## NiTeO$_4$ (P2$_1$/c), transition: Néel
r2SCAN+U fit to orders results
molecular-field Néel point (fit to ordered spin states): 65 K
Curie-Weiss temperature from energy mapping: -61 K
magnon bandwidth W from a fit to the energies of magnetic configurations: 18 meV
magnon velocity from energy mapping: 7.9 km s⁻¹

## MnFe$_6$Si (Cmmm)
DFT-r2SCAN results
computed electronic band gap: 0.00 eV